Calculations on PbCdSSe [R3m] with LDA yield a volume per atom of 23.4 Å3/atom.

With PBEsol, we obtain for Si3C [P3m1, no. 156] a volume per atom of 14.4 Å3/atom.